Computed values

r2SCAN gives a Ga substitutional on B (Ga(B)) in Al2BInP4 (space group C2, no. 5) (1 of 6 replaced) a unit-cell parameter a of 7.694 Å, a b lattice parameter of 10.81 Å, a unit-cell edge length c of 3.808 Å, an average distance from the impurity site to the 4 nearest atoms of 2.451 Å and a change in average atomic volume of 1.728 %.

r2SCAN gives CoH6K2Mg (space group P-3m1, no. 164) a unit-cell parameter a of 5.769 Å, a unit-cell edge length c of 4.819 Å, a mass density of 2.002 g cm⁻³, an average nearest-neighbour interatomic distance of 1.868 Å and a minimum interatomic distance of 1.609 Å.

r2SCAN gives Ca2AlO4 (space group I4/mmm) a unit-cell parameter a of 3.681 Å and a unit-cell edge length c of 11.81 Å.

HSE06 predicts that F5H2K2OV (space group C2/c, no. 15) has a unit-cell parameter a of 9.829 Å, a b lattice parameter of 8.069 Å and a unit-cell edge length c of 7.862 Å.

r2SCAN+D3(BJ) predicts that MoS8Ta2V (space group Pmm2, no. 25) has a unit-cell parameter a of 3.263 Å, a b lattice parameter of 12.19 Å and a unit-cell edge length c of 5.645 Å.

r2SCAN predicts that Ag2GaS4Sr (space group I-42m, no. 121) has a unit-cell parameter a of 6.811 Å, a unit-cell edge length c of 7.505 Å, a mass density of 4.782 g cm⁻³, an average nearest-neighbour interatomic distance of 2.447 Å and a minimum interatomic distance of 2.282 Å.

r2SCAN predicts that Cl5Cs2FIr (space group I4mm, no. 107) has a unit-cell parameter a of 7.227 Å, a unit-cell edge length c of 10.17 Å, a mass density of 4.090 g cm⁻³, an average nearest-neighbour interatomic distance of 2.529 Å and a minimum interatomic distance of 1.952 Å.

r2SCAN predicts that a Cu substitutional on Zn (Cu(Zn)) in AgMg5Zn2 (space group Fmmm, no. 69) (1 of 8 replaced) has a unit-cell parameter a of 9.915 Å, a b lattice parameter of 9.951 Å, a unit-cell edge length c of 12.49 Å, an average distance from the impurity site to the 9 nearest atoms of 2.697 Å and a change in average atomic volume of -0.700 %.

r2SCAN gives Ag substituting for Co (next to 4 Mn and 8 Ni) in MnFeCo2Ni4 (space group P4/mmm) (1 in 8) (remark: doubtful: the run may have ended in a false, metastable or unconverged electronic or spin state) a unit-cell parameter a of 3.564 Å, a unit-cell edge length c of 7.113 Å and a change in average atomic volume of 1.512 %.

r2SCAN gives Sc19SbGe12 (space group P312) a unit-cell parameter a of 7.996 Å and a unit-cell edge length c of 11.70 Å.

r2SCAN gives a K substitutional on Ba (K(Ba)) in Ba3NaO6Ru (space group R-3c, no. 167) (1 of 12 replaced) (remark: not the ground state) a unit-cell parameter a of 10.14 Å, a unit-cell edge length c of 11.84 Å, an average distance from the impurity site to the 8 nearest atoms of 2.826 Å and a change in average atomic volume of -0.322 %.

r2SCAN gives an Ag substitutional on Te (Ag(Te)) (4-fold site) in Ga2Te5 (space group I4/m, no. 87) (1 of 20 replaced) a unit-cell parameter a of 8.104 Å, a unit-cell edge length c of 6.917 Å, an average distance from the impurity site to the 4 nearest atoms of 2.880 Å and a change in average atomic volume of -1.182 %.

r2SCAN+D3(BJ) gives a P substitutional on Se (P(Se)) (site 3 of 4) in S2Se2SnTi (space group P3m1, no. 156) (1 of 16 replaced) a unit-cell parameter a of 3.610 Å, a unit-cell edge length c of 24.16 Å, an average distance from the impurity site to the 3 nearest atoms of 2.570 Å and a change in average atomic volume of -0.519 %.

r2SCAN predicts that S substituting for O (next to 2 Fe) in Ba3ZrFe2O9 (space group P-3m1) (11.1% S) has a unit-cell parameter a of 5.822 Å, a unit-cell edge length c of 7.118 Å, an average distance from the impurity site to the 2 nearest atoms of 2.317 Å and a change in average atomic volume of 7.833 %.

r2SCAN gives a vanadium substitutional on W in B2 W0.5Mo0.5 (1 of 16 replaced) a unit-cell parameter a of 3.154 Å, an average distance from the impurity site to the 8 nearest atoms of 2.719 Å and a change in average atomic volume of -0.461 %.

r2SCAN gives CrRh8 (space group I4/mmm, no. 139) a unit-cell parameter a of 8.021 Å and a unit-cell edge length c of 3.766 Å.

r2SCAN predicts that a Hf substitutional on Ca (Hf(Ca)) in CaPt4Si2 (space group P42/mnm, no. 136) (1 of 4 replaced) has a unit-cell parameter a of 7.846 Å, a unit-cell edge length c of 3.706 Å, an average distance from the impurity site to the 20 nearest atoms of 3.271 Å and a change in average atomic volume of -0.803 %.

r2SCAN predicts that a Rb substitutional on Cs (Rb(Cs)) in Cs2F6Mo (space group P-3m1, no. 164) (1 of 6 replaced) has a unit-cell parameter a of 6.261 Å, a unit-cell edge length c of 4.947 Å, an average distance from the impurity site to the 12 nearest atoms of 3.120 Å and a change in average atomic volume of -1.756 %.

r2SCAN predicts that TiCoAgAl (space group P4mm) has a unit-cell parameter a of 2.849 Å and a unit-cell edge length c of 7.017 Å.

PBEsol gives Ru substituting for Fe (next to 8 Fe and 4 Ge) in Fe6GeSi (space group P4/mmm) (1 in 24) a unit-cell parameter a of 3.550 Å, a unit-cell edge length c of 7.216 Å, an average distance from the impurity site to the 12 nearest atoms of 2.573 Å and a change in average atomic volume of 1.105 %.

r2SCAN gives a Co substitutional on Pt (Co(Pt)) in AgCu2Pt (space group R-3m, no. 166) (12.5% Co-doped) a unit-cell parameter a of 2.731 Å, a unit-cell edge length c of 51.69 Å, an average distance from the impurity site to the 12 nearest atoms of 2.658 Å and a change in average atomic volume of -0.839 %.

r2SCAN gives Zn substituting for Cd in Ag2CdSnSe4 (space group Pm) (1 in 4) a unit-cell parameter a of 7.035 Å, a b lattice parameter of 4.189 Å, a unit-cell edge length c of 7.545 Å, an average distance from the impurity site to the 4 nearest atoms of 2.453 Å and a change in average atomic volume of -1.691 %.

r2SCAN predicts that a Cr substitutional on W (Cr(W)) (site 2 of 3) in N5V2W3 (space group Cm, no. 8) (1 of 9 replaced) has a unit-cell parameter a of 7.353 Å, a b lattice parameter of 2.818 Å, a unit-cell edge length c of 9.607 Å, an average distance from the impurity site to the 6 nearest atoms of 2.179 Å and a change in average atomic volume of -0.833 %.

HSE06 gives CaAl2B2O7 (space group R32) a unit-cell parameter a of 4.803 Å and a unit-cell edge length c of 23.66 Å.

r2SCAN predicts that Ga4AlAs5 (space group I-4m2) has a unit-cell parameter a of 4.010 Å and a unit-cell edge length c of 28.34 Å.

r2SCAN gives a vanadium substitutional on Mn (site 3 of 3) in La2Mn3P4Rh (space group P-4m2, no. 115) (1 of 9 replaced) a unit-cell parameter a of 3.946 Å, a unit-cell edge length c of 10.70 Å and a change in average atomic volume of 0.649 %.

r2SCAN gives a Cu substitutional on Al (Cu(Al)) in β-Al2O5Ti (1 of 12 replaced) a unit-cell parameter a of 3.588 Å, a b lattice parameter of 9.344 Å, a unit-cell edge length c of 9.786 Å, an average distance from the impurity site to the 6 nearest atoms of 2.003 Å and a change in average atomic volume of 1.033 %.

PBEsol predicts that a F substitutional on O (F(O)) (site 2 of 3) in O5Ta2 (space group Cmmm, no. 65) (10% F-doped) has a unit-cell parameter a of 3.849 Å, a b lattice parameter of 12.98 Å, a unit-cell edge length c of 3.901 Å, an average distance from the impurity site to the 2 nearest atoms of 1.951 Å and a change in average atomic volume of 0.870 %.

HSE06 gives an In substitutional on Mg (In(Mg)) (site 4 of 4) in ordered MgSe0.5Te0.5 (space group Cm, no. 8) (1 of 16 replaced) a unit-cell parameter a of 14.61 Å, a b lattice parameter of 4.436 Å, a unit-cell edge length c of 7.599 Å, an average distance from the impurity site to the 4 nearest atoms of 2.857 Å and a change in average atomic volume of 1.597 %.

r2SCAN gives a Ti substitutional on Ag (Ti(Ag)) in α-AgGaO2 (space group R-3m, no. 166) (1 of 7 replaced) a unit-cell parameter a of 2.994 Å, a unit-cell edge length c of 18.69 Å, an average distance from the impurity site to the 2 nearest atoms of 1.974 Å and a change in average atomic volume of 0.504 %.

PBEsol predicts that Ge3Si5Ti7W (space group Pm, no. 6) has a unit-cell parameter a of 7.522 Å, a b lattice parameter of 3.542 Å and a unit-cell edge length c of 8.845 Å.

r2SCAN predicts that a Hf substitutional on Ga (Hf(Ga)) (4-fold site) in Ca2Ga2O5 (space group Ima2, no. 46) (1 of 8 replaced) has a unit-cell parameter a of 14.93 Å, a b lattice parameter of 5.572 Å, a unit-cell edge length c of 5.390 Å, an average distance from the impurity site to the 4 nearest atoms of 1.953 Å and a change in average atomic volume of 3.182 %.